Simulation summary

Calculations on Co8Ge [R-3, No. 148] with r²SCAN yield a net spin moment of 1.65 μB per atom.

With r²SCAN, we obtain for CeTaC2 [R-3m] a net spin moment of 0.00 μB per atom.